First-principles data

DFT (LDA) gives InPN2 (space group P3m1, #156) (at the lattice parameters of InBN2) a computed band gap E_g of 0.00 eV.
GFN1-xTB (tight binding) predicts that AlGa3P3As (space group Cm, #8) has an atomic volume of 22.4 Å³/atom.
DFT (PBE) predicts that ZrO2 (space group P42/nmc) (+1.5% uniaxial strain along [110]) has a computed smallest valence-to-conduction band gap at the same k-point of 4.051 eV. Measurements on ZrO2 (tetragonal, P42/nmc) find a smallest direct gap of 5.87 eV (film, nanostructure, 5 nm layers in Al2O3 nanolaminate, Al2O3 absorption subtracted, optical transmission and reflection).
DFT (r2SCAN) predicts that L11 PtPd has an atomic volume of 15.1 Å³/atom.
MS2 predicts that YLuSi2O7 (space group C2) has a computed smallest valence-to-conduction band gap at the same k-point of 5.082 eV.
DFT (PBEsol) predicts that sodium lanthanum titanate (NaLaTi2O6) (space group I-42m, #121) (uniaxially strained by -0.75% along [001]) has an atomic volume of 11.4 Å³/atom.
PET-OMat-S (machine-learned potential) gives AsAl2BN4 (space group Pm, #6) ((001) biaxial strain, ε = +1.5%) an elastic strain energy of 5.200 meV per atom and an average in-plane stress (tensile positive) of 5.640 GPa.
PET-MAD-S 1.6 (machine-learned potential) predicts that Sn7C3Ge4 (space group R3m, #160) has an atomic volume of 22.9 Å³/atom.